[LAK on r2SCAN geometries] am-InGaZnO₄, Ga atom (bonded to 4 O; 3.88 Å from the defect) at an O vacancy with one H 3.5 Å away (charge -1; as H on metal; the missing O was bonded to 3 In and 1 Zn; the metals nearest to the vacant site are Zn at 1.5 Å, Zn at 1.7 Å, Zn at 1.8 Å, Zn at 2.4 Å and Zn at 3.2 Å) (remark: such values missed their lab check; a learned potential made the glass; metals trap two of the electrons, and in HSE06 such forms are almost never as stable as charge +1; includes a lasting rearrangement of the glass): nuclear quadrupole coupling constant C_Q of ⁷¹Ga = -9.3 MHz
[r²SCAN] alpha-aluminium oxide, carbon-hydrogen pair (C_O–Hᵢ), spin magnetic moments of 0 and 1 μB in charge states +1 and 0, respectively: generalised configuration coordinate offset ΔQ between the +1 and 0 charge states = 3.55 amu^½ Å, ΔR_max between charge states +1 and 0 = 0.64 Å